Formula  Symmetry  Functional  Bulk modulus B [GPa]
ordered Sr0.5Ca0.5O  No. 166  DFT-PBEsol  103